DFT-r2SCAN gives Pb at the Nb position in C15 NbCo2 (1 in 8) a substitution energy E_sub of 1.57 eV.
DFT-PBEsol predicts that Zn at the Be position in bromellite (BeO) (1 in 36) has a substitution energy E_sub of 3.73 eV.
DFT-HSE06 predicts that Mn at the vanadium position (site 1 of 3) in monoclinic BaV3O8 (P21/m, #11) (1 in 12) (remark: doubtful: it includes the strain energy of another functional's geometry) has a substitution energy E_sub of 5.73 eV.
N12 gives Hf at the Ca position in orthorhombic CaAg2Sn (Pmmn, #59) (1 in 8) (remark: doubtful: it includes the strain energy of another functional's geometry) a substitution energy E_sub of 1.05 eV.
r²SCAN+D3(BJ)-ATM gives S at the N position (site 2 of 3) in monoclinic In4N3P (Pm, #6) (1 in 12) a substitution energy E_sub of -0.93 eV.
DFT-r2SCAN predicts that In at the Mg position in hexagonal Mg3RhPd2Ga3 (P-62m, #189) (1 in 9) has a substitution energy E_sub of 0.41 eV.
r²SCAN+rVV10 gives Rh at the Co position in hexagonal Co3Si (P63/mmc, #194) (1 in 18) a substitution energy E_sub of -0.13 eV.
DFT-r2SCAN predicts that Ni substituting for Si in Ti10Ge3Si3 (P-62m) (1 in 6) has a substitution energy E_sub of 1.77 eV.
HSE06+D3(BJ) predicts that W at the Ta position in rhombohedral Ta2CSb2 (R-3m, #166) (1 in 14) has a substitution energy E_sub of 1.37 eV.
DFT-r2SCAN gives Cd at the Cu position (site 2 of 3) in monoclinic ScCu2InO4 (C2/m, #12) (1 in 8) a substitution energy E_sub of 0.63 eV.
vdW-DF2 gives Hg at the Al position in tetragonal AgCd2AlS4 (I-42m, #121) (1 in 4) (remark: doubtful: it includes the strain energy of another functional's geometry) a substitution energy E_sub of 4.64 eV.
DFT-r2SCAN predicts that Co at the Si position (site 1 of 3) in orthorhombic Ta5Si3 (Fmmm, #69) (1 in 12) (remark: doubtful) has a substitution energy E_sub of 1.85 eV.
DFT-r2SCAN gives B substituting for C (site 1 of 4) in SnSi7C8 (C2) (1 in 24) a substitution energy E_sub of 2.29 eV.
DFT-PBEsol predicts that Cu at the Ru position in tetragonal SrRu2GeAs (I4mm, #107) (1 in 10) has a substitution energy E_sub of 0.57 eV.
DFT-HSE06 predicts that Bi at the P position in chalcopyrite-type CuPN2 (1 in 8) has a substitution energy E_sub of 6.53 eV.
MACE-MPA-0 (machine-learned potential) gives V substituting for Nb (site 1 of 2) in NbWS4 (Cm) (1 in 6) (remark: doubtful: it includes the strain energy of another functional's geometry) a substitution energy E_sub of 0.26 eV.